Relaxed structures from a DFT study of Si on Ga's site at the P core of the 30° Shockley partial in GaP (F-43m)

They can include metastable forms and reference structures, such as a clean host or a free molecule. Learned potentials proposed many of the starting structures, and made any amorphous part.

The defect in the dipole's cell (Ga287P288Si, charge +1), relaxed in r2SCAN:
576
Lattice="20.6184 -18.908 0.9328 19.5518 18.908 -0.8187 0 0 15.4207" pbc="T T T"
P 12.017 9.036 -0.341
Ga 27.626 9.85 -0.27
P 16.529 5.893 -0.173
Ga 25.435 6.695 -0.19
P 18.742 9.038 -0.156
P 25.414 9.05 -0.196
Ga 14.259 9.815 -0.225
P 14.286 12.186 -0.204
P 21.071 2.747 -0.058
Ga 16.581 3.531 -0.105
Ga 23.279 3.541 -0.082
P 23.225 5.898 -0.136
Ga 18.758 6.676 -0.14
Ga 20.97 9.826 -0.148
P 20.984 12.188 -0.117
Ga 16.529 12.966 -0.13
Ga 23.21 12.98 -0.145
P 23.27 15.339 -0.062
P 16.589 15.332 -0.048
Ga 18.837 16.132 -0.02
P 12.292 -0.41 0.107
Ga 14.5 0.387 0.057
Ga 21.191 0.39 0.059
Ga 25.837 -2.757 0.243
Ga 12.425 -2.747 0.289
P 28.169 -6.683 0.393
P 30.423 -3.468 0.393
Ga 10.263 -5.9 0.474
Ga 30.407 -5.868 0.485
P 10.187 -3.522 0.527
P 8.064 -6.713 0.571
Ga 5.941 -2.757 0.674
Ga 32.696 -2.783 0.78
P 6.076 -0.403 0.818
Ga 3.878 0.404 0.907
P 32.961 -0.407 1.1
P 39.609 -0.407 1.068
Ga 37.418 0.407 1.117
P 4.078 2.764 1.152
Ga 6.349 3.524 1.227
P 6.391 5.893 1.324
Ga 33.22 3.646 1.395
Ga 30.981 0.643 1.508
P 33.213 5.979 1.458
Ga 8.645 6.644 1.497
P 10.942 2.661 1.63
P 30.992 2.924 1.593
Ga 28.759 6.734 1.62
P 28.748 9.078 1.637
Ga 10.894 9.838 1.561
Ga 13.181 3.492 1.738
P 13.15 5.867 1.662
P 26.558 5.918 1.732
Ga 15.387 6.662 1.739
P 15.382 9.031 1.715
Ga 24.306 9.834 1.742
P 17.722 2.748 1.841
Ga 26.592 3.566 1.774
P 19.885 5.894 1.795
Ga 22.105 6.684 1.788
P 22.086 9.043 1.776
Ga 17.618 9.817 1.768
P 17.64 12.182 1.798
P 24.312 12.195 1.773
Ga 19.874 12.973 1.817
P 24.403 2.75 1.851
Ga 19.941 3.535 1.854
P 19.931 15.335 1.894
Ga 22.165 16.143 1.877
P 15.638 -0.397 1.999
P 22.344 -0.402 1.989
P 28.994 -0.386 1.982
Ga 11.146 0.319 2.03
Ga 17.848 0.392 1.974
Ga 24.552 0.395 1.966
P 18.011 -16.135 2.11
Ga 20.245 -15.339 2.084
P 20.24 -3.54 2.109
Ga 15.767 -2.751 2.118
Ga 22.462 -2.76 2.118
P 20.301 -12.979 2.161
Ga 15.885 -12.163 2.208
Ga 22.537 -12.195 2.176
P 15.876 -9.813 2.236
P 22.556 -9.832 2.204
Ga 18.099 -9.034 2.199
P 18.074 -6.679 2.182
P 24.787 -6.69 2.225
Ga 13.613 -5.905 2.247
Ga 20.297 -5.898 2.172
P 13.558 -3.551 2.194
P 26.993 -3.534 2.212
Ga 24.794 -9.059 2.25
Ga 11.416 -9.05 2.345
Ga 27.024 -5.909 2.296
Ga 29.236 -2.755 2.27
P 29.28 -9.877 2.395
P 11.399 -6.699 2.361
P 31.53 -6.681 2.449
Ga 6.986 -5.951 2.526
Si 9.167 -2.789 2.484
Ga 33.781 -5.931 2.645
P 7.039 -3.578 2.594
P 33.826 -3.554 2.72
Ga 36.093 -2.781 2.813
P 2.757 -0.397 2.833
Ga 7.166 0.358 2.789
Ga 0.553 0.404 2.893
P 9.233 -0.638 2.968
P 36.259 -0.407 3.014
Ga 34.09 0.456 3.071
P 7.471 2.703 3.164
P 34.249 2.804 3.308
Ga 32.105 6.738 3.408
Ga 9.754 3.427 3.484
Ga 29.846 3.656 3.548
P 9.767 5.823 3.462
P 29.878 5.984 3.539
P 12.013 9.03 3.515
Ga 12.006 6.644 3.563
Ga 14.254 9.816 3.63
Ga 27.629 9.831 3.582
P 14.356 2.728 3.701
P 27.696 2.786 3.718
Ga 16.581 3.528 3.749
P 16.528 5.889 3.681
P 23.225 5.896 3.715
Ga 18.757 6.674 3.715
Ga 25.434 6.692 3.665
P 18.741 9.035 3.697
P 25.414 9.044 3.659
Ga 20.968 9.823 3.707
P 14.277 12.192 3.652
P 20.981 12.185 3.736
Ga 16.522 12.969 3.724
Ga 23.206 12.977 3.716
P 21.073 2.745 3.79
Ga 23.278 3.54 3.77
P 16.574 15.336 3.805
P 23.259 15.337 3.778
Ga 18.821 16.134 3.83
P 19.001 -0.4 3.901
P 25.662 -0.406 3.925
Ga 14.532 0.375 3.935
Ga 21.205 0.388 3.894
Ga 27.836 0.446 3.88
P 21.336 -16.138 4.004
Ga 23.583 -15.348 4.018
P 16.896 -3.545 4.044
Ga 19.11 -2.756 4.022
P 12.328 -0.408 4.009
Ga 16.931 -15.326 4.053
P 16.967 -12.969 4.125
P 23.644 -12.985 4.104
Ga 19.197 -12.186 4.096
P 19.206 -9.826 4.124
Ga 21.437 -9.046 4.127
P 21.419 -6.685 4.109
Ga 16.954 -5.9 4.108
Ga 23.651 -5.911 4.138
P 23.6 -3.547 4.067
Ga 12.451 -2.753 4.117
Ga 25.83 -2.767 4.107
Ga 25.891 -12.214 4.173
P 12.542 -9.831 4.247
P 25.915 -9.843 4.193
Ga 14.761 -9.042 4.173
P 14.737 -6.691 4.16
Ga 28.159 -9.069 4.298
P 28.165 -6.685 4.253
Ga 10.29 -5.969 4.316
Ga 30.406 -5.881 4.348
P 10.239 -3.607 4.311
P 30.421 -3.482 4.27
P 8.072 -6.731 4.438
Ga 5.927 -2.752 4.575
Ga 32.692 -2.774 4.647
P 6.041 -0.396 4.724
Ga 3.849 0.405 4.795
P 39.566 -0.402 4.906
P 32.928 -0.396 4.969
Ga 37.365 0.409 4.969
P 4.068 2.765 5.013
Ga 6.339 3.524 5.081
P 6.388 5.892 5.176
Ga 33.208 3.642 5.274
P 33.207 5.976 5.324
Ga 8.642 6.644 5.353
Ga 10.893 9.837 5.418
Ga 30.952 0.645 5.455
P 10.939 2.654 5.492
P 30.978 2.927 5.474
P 13.148 5.861 5.517
Ga 28.752 6.733 5.489
P 28.748 9.072 5.492
Ga 13.187 3.486 5.592
P 19.885 5.89 5.649
P 26.551 5.918 5.589
Ga 15.387 6.659 5.593
Ga 22.104 6.676 5.643
P 15.38 9.028 5.567
P 22.077 9.032 5.63
Ga 17.617 9.814 5.621
Ga 24.295 9.815 5.598
P 17.636 12.179 5.647
P 24.291 12.167 5.629
P 17.733 2.746 5.692
P 24.39 2.748 5.706
Ga 19.948 3.533 5.708
Ga 26.576 3.568 5.651
Ga 19.869 12.97 5.669
P 19.921 15.331 5.739
Ga 22.151 16.139 5.727
P 15.71 -0.408 5.838
P 22.315 -0.407 5.841
Ga 17.9 0.391 5.82
Ga 24.511 0.392 5.827
Ga 20.233 -15.339 5.941
P 28.962 -0.396 5.854
P 17.996 -16.135 5.97
P 20.293 -12.979 6.017
Ga 22.53 -12.195 6.032
P 18.069 -6.682 6.039
Ga 20.293 -5.902 6.028
P 13.571 -3.572 6.027
P 20.234 -3.544 5.964
Ga 15.779 -2.764 5.964
Ga 22.454 -2.764 5.973
Ga 11.174 0.327 5.97
Ga 15.879 -12.166 6.069
P 15.871 -9.817 6.094
P 22.55 -9.832 6.06
Ga 24.79 -9.06 6.11
Ga 18.095 -9.037 6.055
P 24.781 -6.692 6.084
Ga 13.627 -5.925 6.096
P 26.982 -3.538 6.076
Ga 29.226 -2.762 6.144
Ga 11.428 -9.09 6.194
P 11.426 -6.754 6.199
Ga 27.018 -5.912 6.157
P 29.278 -9.878 6.251
P 31.529 -6.683 6.31
Ga 6.955 -5.966 6.385
Ga 9.159 -2.884 6.355
Ga 33.776 -5.918 6.505
P 6.952 -3.624 6.465
P 33.813 -3.54 6.59
Ga 36.08 -2.772 6.671
P 2.702 -0.4 6.683
Ga 0.515 0.407 6.731
Ga 7.069 0.393 6.718
P 36.219 -0.399 6.877
P 9.16 -0.603 7.043
Ga 34.029 0.447 7.005
P 7.459 2.725 7.027
P 34.23 2.803 7.185
Ga 9.761 3.438 7.346
P 9.766 5.829 7.317
Ga 32.095 6.732 7.281
Ga 29.845 3.646 7.447
P 29.867 5.98 7.399
Ga 12.008 6.648 7.417
P 12.014 9.032 7.369
Ga 27.623 9.834 7.436
P 16.534 5.893 7.535
Ga 25.432 6.687 7.528
P 25.411 9.038 7.515
Ga 14.256 9.816 7.481
P 14.28 12.188 7.501
P 14.376 2.734 7.551
P 21.072 2.744 7.65
P 27.686 2.779 7.572
Ga 16.597 3.534 7.599
Ga 23.278 3.537 7.634
P 23.222 5.892 7.572
Ga 18.761 6.675 7.569
P 18.739 9.035 7.552
Ga 20.965 9.819 7.562
P 20.97 12.178 7.591
Ga 16.524 12.966 7.575
Ga 23.192 12.967 7.57
P 16.579 15.331 7.649
P 23.216 15.324 7.64
Ga 27.791 0.432 7.738
Ga 18.822 16.133 7.681
P 12.47 -0.446 7.808
P 19.002 -0.401 7.771
P 25.617 -0.406 7.768
Ga 14.628 0.387 7.752
Ga 21.203 0.387 7.762
P 21.328 -16.137 7.857
Ga 16.91 -15.329 7.916
Ga 23.575 -15.342 7.876
P 23.586 -3.551 7.924
P 16.894 -3.547 7.903
Ga 19.107 -2.758 7.88
P 16.959 -12.97 7.986
P 23.64 -12.982 7.959
Ga 19.189 -12.187 7.954
Ga 25.891 -12.223 8.033
P 19.2 -9.827 7.981
P 25.915 -9.849 8.05
Ga 14.758 -9.044 8.034
Ga 21.43 -9.048 7.984
P 14.737 -6.693 8.022
P 21.411 -6.687 7.966
Ga 16.953 -5.902 7.968
Ga 23.642 -5.913 7.996
Ga 12.494 -2.805 7.974
Ga 25.811 -2.763 7.966
P 12.539 -9.836 8.117
P 28.165 -6.685 8.11
P 10.347 -3.747 8.148
P 30.425 -3.473 8.133
Ga 28.158 -9.069 8.154
Ga 10.321 -6.056 8.156
Ga 30.404 -5.868 8.206
P 8.074 -6.736 8.284
Ga 5.873 -2.776 8.416
Ga 32.694 -2.71 8.524
P 5.913 -0.41 8.583
Ga 3.76 0.417 8.649
P 39.575 -0.404 8.753
Ga 37.387 0.407 8.803
P 32.843 -0.35 8.896
P 4.058 2.768 8.871
Ga 6.341 3.515 8.956
P 6.388 5.886 9.04
Ga 33.16 3.629 9.153
P 33.2 5.971 9.193
Ga 8.643 6.643 9.212
P 9.217 -0.615 9.335
P 10.99 2.684 9.332
P 30.95 2.898 9.335
Ga 28.745 6.751 9.339
P 28.745 9.085 9.346
Ga 10.894 9.841 9.273
Ga 13.216 3.517 9.441
P 13.163 5.883 9.368
P 26.553 5.912 9.448
Ga 15.398 6.671 9.446
P 15.385 9.037 9.421
Ga 26.593 3.557 9.52
P 19.887 5.892 9.505
Ga 22.106 6.678 9.501
P 22.081 9.035 9.486
Ga 17.619 9.819 9.476
Ga 24.299 9.824 9.452
P 17.634 12.182 9.504
P 24.299 12.177 9.478
Ga 19.865 12.97 9.527
P 28.88 -0.396 9.646
P 17.733 2.748 9.551
P 24.396 2.749 9.569
Ga 19.949 3.534 9.566
P 19.907 15.33 9.6
Ga 22.133 16.136 9.589
P 15.7 -0.403 9.711
P 22.313 -0.406 9.71
Ga 11.32 0.354 9.677
Ga 17.893 0.394 9.691
Ga 24.51 0.392 9.691
P 17.998 -16.137 9.819
Ga 20.228 -15.337 9.794
P 20.226 -3.543 9.826
Ga 15.789 -2.759 9.831
Ga 22.448 -2.764 9.834
P 20.292 -12.978 9.871
Ga 15.868 -12.167 9.93
Ga 22.528 -12.195 9.889
P 22.548 -9.833 9.915
Ga 18.091 -9.036 9.914
P 18.065 -6.68 9.901
P 24.776 -6.697 9.938
Ga 20.289 -5.901 9.887
P 13.591 -3.569 9.908
P 26.967 -3.546 9.927
Ga 30.93 0.637 9.948
P 15.867 -9.815 9.957
Ga 24.787 -9.063 9.965
Ga 13.625 -5.92 9.959
Ga 27.01 -5.913 10.01
Ga 9.212 -2.895 10.032
Ga 29.193 -2.726 9.975
P 29.28 -9.878 10.106
Ga 11.429 -9.084 10.07
P 11.427 -6.753 10.082
P 31.534 -6.68 10.162
Ga 6.963 -5.943 10.229
P 6.981 -3.597 10.289
Ga 33.784 -5.922 10.353
P 33.84 -3.552 10.428
Ga 7.225 0.339 10.45
Ga 36.107 -2.78 10.524
P 2.671 -0.405 10.549
Ga 0.495 0.409 10.598
P 36.321 -0.417 10.723
Ga 34.14 0.376 10.796
P 7.512 2.684 10.869
P 34.248 2.761 11.021
Ga 32.093 6.756 11.141
Ga 9.793 3.43 11.197
P 9.777 5.826 11.166
P 12.018 9.036 11.224
Ga 29.878 3.715 11.271
P 29.859 6.034 11.258
Ga 12.013 6.653 11.271
Ga 14.259 9.818 11.338
Ga 27.627 9.849 11.29
P 14.368 2.743 11.408
P 27.727 2.766 11.428
P 16.534 5.895 11.391
P 23.226 5.895 11.43
Ga 18.761 6.677 11.425
Ga 25.437 6.695 11.38
P 18.741 9.037 11.408
P 25.415 9.047 11.369
Ga 20.968 9.824 11.416
P 14.283 12.189 11.357
P 20.977 12.184 11.444
Ga 16.526 12.966 11.436
Ga 23.2 12.978 11.418
P 21.072 2.746 11.509
Ga 16.592 3.534 11.457
Ga 23.279 3.538 11.49
P 16.585 15.33 11.518
P 23.242 15.335 11.484
Ga 18.829 16.132 11.55
P 18.995 -0.397 11.641
P 25.612 -0.406 11.643
Ga 14.545 0.388 11.601
Ga 21.201 0.389 11.629
Ga 27.798 0.387 11.585
P 21.324 -16.135 11.711
Ga 23.572 -15.341 11.734
Ga 19.104 -2.754 11.746
P 12.357 -0.417 11.659
Ga 16.907 -15.335 11.765
P 16.965 -12.975 11.838
P 23.64 -12.98 11.815
Ga 19.191 -12.188 11.809
P 19.202 -9.828 11.837
Ga 21.432 -9.048 11.84
P 21.413 -6.687 11.822
Ga 16.949 -5.894 11.83
P 23.586 -3.552 11.781
P 16.888 -3.539 11.777
Ga 12.454 -2.772 11.816
Ga 25.811 -2.761 11.819
Ga 25.891 -12.217 11.889
P 25.917 -9.844 11.904
Ga 14.757 -9.03 11.896
P 14.732 -6.68 11.89
Ga 23.643 -5.913 11.851
P 12.538 -9.811 11.994
Ga 28.161 -9.064 12.008
P 28.171 -6.679 11.96
Ga 10.297 -5.944 11.995
P 10.277 -3.609 11.998
P 30.439 -3.454 11.961
P 8.076 -6.717 12.134
Ga 30.41 -5.852 12.05
Ga 5.908 -2.755 12.248
Ga 32.73 -2.747 12.357
P 6.021 -0.395 12.377
Ga 31.01 0.632 12.445
Ga 3.837 0.399 12.456
P 39.589 -0.407 12.638
P 33.058 -0.415 12.735
Ga 37.403 0.404 12.683
P 4.073 2.758 12.713
Ga 6.357 3.495 12.787
P 6.396 5.875 12.882
Ga 33.193 3.632 12.965
P 33.215 5.971 13.033
P 30.999 2.879 13.137
Ga 8.647 6.64 13.06
Ga 10.894 9.841 13.126
P 10.98 2.69 13.195
P 13.162 5.885 13.225
Ga 28.749 6.762 13.202
P 28.742 9.101 13.211
P 9.081 -0.542 13.261
Ga 13.201 3.517 13.299
Ga 26.6 3.562 13.336
P 26.557 5.92 13.302
Ga 15.397 6.673 13.302
P 15.388 9.038 13.278
P 22.08 9.036 13.341
Ga 17.623 9.82 13.333
Ga 24.298 9.826 13.305
P 24.298 12.178 13.332
P 17.723 2.749 13.409
P 24.404 2.753 13.424
Ga 19.942 3.533 13.423
P 19.884 5.892 13.362
Ga 22.103 6.679 13.354
P 17.643 12.184 13.362
Ga 19.877 12.974 13.383
Ga 22.175 16.141 13.444
P 29.083 -0.34 13.484
Ga 17.853 0.392 13.546
P 19.937 15.335 13.461
P 15.642 -0.395 13.566
P 22.322 -0.403 13.576
Ga 11.166 0.342 13.554
Ga 24.521 0.395 13.556
P 18.004 -16.137 13.673
Ga 20.234 -15.338 13.651
P 20.297 -12.978 13.727
Ga 22.533 -12.193 13.744
Ga 20.293 -5.899 13.743
P 20.234 -3.541 13.683
Ga 22.455 -2.761 13.69
Ga 15.752 -2.749 13.694
Ga 15.879 -12.162 13.778
P 15.874 -9.812 13.809
P 22.554 -9.83 13.77
Ga 24.793 -9.055 13.818
Ga 18.097 -9.033 13.769
P 18.07 -6.678 13.756
P 24.788 -6.687 13.791
Ga 13.606 -5.894 13.818
P 13.537 -3.542 13.772
P 26.997 -3.526 13.772
Ga 29.228 -2.69 13.805
Ga 11.409 -9.023 13.928
P 11.386 -6.668 13.943
Ga 27.025 -5.899 13.859
Ga 9.144 -2.738 13.924
P 29.281 -9.88 13.958
P 31.532 -6.678 14.012
Ga 6.959 -5.942 14.077
P 6.974 -3.603 14.138
Ga 33.786 -5.934 14.212
P 33.841 -3.565 14.289
Ga 7.256 0.373 14.334
Ga 36.103 -2.779 14.386
P 2.747 -0.399 14.394
Ga 0.551 0.404 14.456
P 36.307 -0.412 14.605
Ga 34.14 0.437 14.642
P 7.486 2.718 14.737
P 34.259 2.793 14.867
Ga 9.768 3.44 15.043
P 9.774 5.833 15.025
Ga 32.1 6.752 14.971
Ga 29.88 3.64 15.06
P 29.881 5.979 15.099
Ga 12.01 6.652 15.127
P 14.354 2.74 15.266
P 27.719 2.787 15.274
Ga 27.894 0.44 15.37
P 18.981 -0.397 15.487
P 25.699 -0.396 15.481
P 21.339 -16.137 15.565
Ga 16.929 -15.328 15.619
Ga 23.588 -15.348 15.579
P 16.886 -3.538 15.619
P 23.607 -3.542 15.633
Ga 19.102 -2.753 15.595
P 16.972 -12.97 15.69
P 23.647 -12.985 15.668
Ga 19.199 -12.184 15.663
Ga 25.898 -12.224 15.734
P 19.209 -9.825 15.69
Ga 14.757 -9.031 15.743
Ga 21.439 -9.044 15.694
P 14.728 -6.678 15.734
P 21.423 -6.683 15.675
Ga 16.948 -5.894 15.679
Ga 23.654 -5.906 15.703
P 12.535 -9.811 15.826
P 25.919 -9.849 15.755
Ga 28.162 -9.069 15.861
